Computed values

Q: What does HISS+SOC give for Sr2NH (P-3m1) (in the unit cell of Ba2NH) (remark: without LO-TO splitting)?
A: The highest-frequency Γ mode without LO–TO splitting is 601 cm⁻¹.